| Formula | Functional | Remark | Enthalpy of the singlet transition state relative to the separated reactants at 298 K [kJ/mol] |
|---|---|---|---|
| the gas-phase ligand exchange MoO2Br2 + GeH4 → MoH(O)2Br + GeH3Br | r2SCAN-D4//ωB97X-D3(BJ) | not checked against measurements | 119.9 |